Simulation summary

LDA gives an isolated sheet of CdSSeSn (R3m) (2 ML) (remark: doubtful) an E_vac − E_CBM of 4.6 eV.
HSE06@PBE predicts that the (11-20) surface of α-GeTe (8.3 Å thick layer) has a calculated E_gap of 0.9 eV. In the lab, bulk GeTe (R3m) shows an optical gap of 0.8 eV (crystalline, approximate absorption edge, probably Burstein-shifted above the true gap).
PET-OMat-S (machine-learned potential) gives a neutral calcium monovacancy (site 2 of 2) in As3Ca4In4Sb (R3m) (relative to the pure elements, supercell of 24 atoms) a ΔEf of 2.6 eV.
PET-OMAD-S (machine-learned potential) gives the neutral hydrogen interstitial in NbW2 (I4/mmm) (27-atom supercell at -1.6% equibiaxial strain parallel to (001), Nb-rich growth conditions) a ΔEf of 0.1 eV.
PBEsol gives the (100) surface of BrSbSr (Fdd2) (4.9 Å thick layer) (remark: doubtful: the cells may differ in a second way, such as a distortion that only some of them made, so their differences needn't come from the stated change) a mean distance to the closest neighbouring atom of 2.995 angstrom, a film thickness (nucleus to nucleus) of 3.603 angstrom and a shortest interatomic distance d_min of 2.681 angstrom.
PBEsol predicts that a neutral strontium interstitial in Ge2Pd2Sr (I4/mmm) (25-atom supercell) has a maximum atomic displacement in the host lattice of 1.387 angstrom.
PBE gives the (11-20) surface of NiCuIn (P3m1) (6.3 Å film) (remark: doubtful: it includes the strain energy of another functional's geometry) a surface energy per unit area of 1.1 J m-2.
PBEsol predicts that a zinc dopant on an aluminum site (4-fold site) in Al5Ni2 (I4/mmm) (4% Zn doping) has a cell length a of 2.817 angstrom, a lattice parameter c of 24.10 angstrom, an average bond length at the dopant site (4 nearest neighbors) of 2.548 angstrom and a relative variation of the volume per atom of -0.341 %.
PBE gives a sulfur dopant on a boron site in BNi2 (I4/mcm) (25% S doping) an electronic density of states near the Fermi level (within about 0.4 eV) of 0.493 states/eV per atom.
r2SCAN predicts that MoO5P (P4/n) has a maximum spin magnetic moment on a single atom of 0.872 μB.
PBEsol predicts that the (110) surface of MgWO4 (I41/amd) (4.8 Å film) has a surface energy per unit area of 0.6 J m-2.
PET-OMat-S (machine-learned potential) gives Hf2TaC3 (Immm) a polycrystalline transverse sound velocity of 3.750 km/s and an elastic Debye temperature θD of 538.4 K.